[r2SCAN+rVV10] (110) PtFeSc2 surface [P4/mmm], 4.5 Å film: work function = 3.24 eV
[HSE06] Zn2Au4YMg, thin (11-20)-oriented layer, about 9 Å thick, with Cu for the outermost Au: calculated band gap = 0.00 eV
[HISS] iron arsenide, thin (001)-oriented layer, about 9 Å thick (remark: not the ground state): density of states within about 0.2 eV of the Fermi level = 0.176 states/eV per atom, spin polarisation near the Fermi level = 75.91 %, largest spin moment on one atom = 3.002 μB
[r2SCAN+rVV10] Ba6Ni5O15 [R32], Ga substituting for Ni (site 2 of 3), 1 in 5 (remark: doubtful: it includes the strain energy of another functional's geometry): substitution energy = -2.28 eV
[r2SCAN+SOC] Rh6ZrSc [P4/mmm], neutral scandium vacancy (V_Sc), 32-atom cell, from the pure elements (remark: doubtful: it includes the strain energy of another functional's geometry): formation energy = 4.72 eV
[optB88-vdW] Al2CuAgSe4 [Amm2] (remark: doubtful: it includes the strain energy of another functional's geometry): formation energy = -0.63 eV/atom
[r²SCAN] (010) Zn4CdSe4Te surface [Imm2], 6.2 Å film: electron affinity = 3.68 eV
[PBEsol] Na2CdBr2Cl2 [Cmmm]: electron effective mass = 0.36 m_e
[r2SCAN+rVV10] TiCr2 [Fd-3m], Mo substituting for Cr, 1 in 16: density of states within about 0.4 eV of the Fermi level = 0.608 states/eV per atom
[HISS] lithium cyanide [Pnma], magnesium-on-lithium substitution (Mg_Li), 1 in 16: calculated widest gap near the Fermi level = 6.878 eV, calculated gap between filled and empty levels = 1.042 eV, net spin moment of the cell = 1 μB, largest spin moment on one atom = 0.056 μB
[MS-PBEl] Ba4Mg2RhCu [P-6m2]: density of states within about 0.4 eV of the Fermi level = 0.849 states/eV per atom
[HSE06] MnZr2Hf3 [Cmmm] (remark: doubtful: it includes the strain energy of another functional's geometry): formation energy = 0.19 eV/atom
[WC] ZnRuTi2 [P4/mmm], neutral titanium-on-ruthenium antisite defect (Ti_Ru), 32-atom cell, from the pure elements (remark: doubtful: it includes the strain energy of another functional's geometry): formation energy = 1.63 eV
[HSE06] Fe4CoSi, (101) film, about 11 Å thick (on the ordered crystal's own axes), with Mn for the outermost Fe: calculated band gap = 0.00 eV
[r2SCAN+D3(BJ)] AlLiP2S6 [C2/c], nanosheet, 2 layers: ionization potential = 6.69 eV
[rev-vdW-DF2] cubic Y2O3 [Ia-3], Na substituting for Y (site 1 of 2), 1 in 16 (remark: doubtful: it includes the strain energy of another functional's geometry): substitution energy = 9.13 eV
[PET-OMat-S (machine-learned potential)] PdSrP [P2_13]: volume = 22.5 Å³/atom
[PBEsol] RuCu5 [Pm]: volume = 11.8 Å³/atom
[rVV10] MoW3S5Te3 [P3m1], neutral tellurium vacancy (V_Te) (site 1 of 3), 36-atom cell (remark: doubtful): net spin moment of the cell = 0.109 μB, largest spin moment on one atom = 0.030 μB
[PBEsol] (11-20) MnSrF6 surface [R-3m], 7.1 Å film: magnetic moment = 0.38 μB/atom
[LDA] LiTl2TiCl6 [P-3m1], (10-10) surface, 17.8 Å film: work function = 4.25 eV
[r²SCAN] (100) Cu2Ni7La3 surface [C2/m], 4.1 Å film: mean distance to the nearest neighbour = 2.493 Å, distance between the film's outermost nuclei = 3.082 Å, shortest distance between two atoms = 2.333 Å
[PET-MAD-S 1.6 (machine-learned potential)] InTi4 [Immm]: lowest optical phonon at the zone centre (negative if imaginary) = 105.4 cm⁻¹
[r2SCAN-L] Zr5TaAsN5 [Cm], close pair (remark: doubtful: it includes the strain energy of another functional's geometry): interaction energy of the pair (negative for attraction) = -1.176 eV